DFT results

formula  space group  case  theory  remark  result  lab value
monoclinic Rb$_{2}$InGe$_{4}$As$_{7}$  Cm  -  r2SCAN+rVV10  -  volume 30 Å³ per atom  -
rhombohedral CdZnTeS  R3m  -  HSE06 with spin-orbit coupling  -  computed band gap 1.2 eV  -
CaRuO4  P-1  -  HSE06 hybrid DFT  -  computed band gap 2.3 eV  -
Heusler YMgZn$_{2}$  -  (331) surface  r2SCAN meta-GGA  -  work function 3.8 eV  -
tetragonal Pd$_{5}$Se$_{4}$  I4/m  (100) surface  r2SCAN meta-GGA  -  work function 5.1 eV  -
orthorhombic Cu$_{2}$PSe$_{3}$  Imm2  -  G₀W₀@r2SCAN  -  inelastic mean free path of electrons at 5 eV by G0W0 1.5 nm; lifetime of holes at 2 eV by G0W0 2.3 fs; inelastic mean free path of holes at 2 eV by G0W0 0.2 nm  -
orthorhombic MgZn$_{2}$S$_{3}$  Cmc2$_{1}$  -  the Wannier-Mott model (on r2SCAN's masses and permittivity)  by the Wannier-Mott model  computed binding energy of the exciton that the optical gap counts 0.10 eV  -
hexagonal LiSnAs  P6$_{3}$mc  -  r2SCAN+rVV10  -  volume 26 Å³ per atom  -
triclinic Gd$_{2}$Ge$_{2}$O$_{7}$  P1  -  r2SCAN meta-GGA  the magnetic order is undecided  net moment 0.0 μB per atom  -
orthorhombic Nd$_{2}$O$_{2}$(CO$_{3}$)  Cmcm  -  r2SCAN meta-GGA  -  density 5.81 g/cm³; energy above competing phases -54 meV/atom  Nd2O2(CO3) (P63/mmc): density = 5890 kg/m³
orthorhombic ZrTi$_{2}$C  Cmmm  -  r2SCAN meta-GGA  -  energy of formation -0.5 eV per atom  -
η-Mn$_{3}$N$_{2}$  -  (001) surface  r2SCAN meta-GGA  -  work function 3.4 eV  -
monoclinic CuAlTeS  Cc  (11-1) surface  r2SCAN+rVV10  -  surface energy 0.6 J/m²  -
NaLuTe2  R-3m  -  HSE06 hybrid DFT  -  computed least direct gap 3.22 eV  -
Mg2NF  I41/amd  -  HSE06 hybrid DFT  -  computed band gap 3.6 eV  -
Li5InSn  R3m  -  r2SCAN+rVV10  -  density 3.53 g/cm³; energy above competing phases 2 meV/atom; cohesive energy 2.42 eV/atom; states at Fermi level 0.22 per eV per atom  -
monoclinic SrCa$_{3}$Mg$_{4}$Si$_{8}$O$_{24}$  P2  (010) surface  r2SCAN+rVV10  may be polar  surface energy 2.6 J/m²  -
cubic Zr$_{3}$WN$_{6}$  Ia-3  -  HSE06 hybrid DFT  -  computed band gap 1.9 eV  -
Hg2Nb2O7  Fd-3m  -  HSE06 hybrid DFT  -  volume 13 Å³ per atom  -
LuAgTe2  P3m1  -  r2SCANh  -  computed band gap 1.9 eV  -
tetragonal NaAlTe$_{2}$  I4/mcm  -  HSE06 hybrid DFT  -  volume 29 Å³ per atom  -
tetragonal Ba$_{5}$Bi$_{2}$O$_{2}$  P4/mmm  -  HSE06, on the structure from r2SCAN  -  electronic permittivity in HSE06 7.97  -
defect chalcopyrite ZnGa$_{2}$Te$_{4}$  -  -  r2SCAN+rVV10  -  shear modulus 23 GPa; Young's modulus 58 GPa  -
orthorhombic ZrRuCu  Cmcm  -  r2SCAN with the coupling to phonons  -  Sommerfeld coefficient γ in r2SCAN 7.08 mJ/(mol K²)  -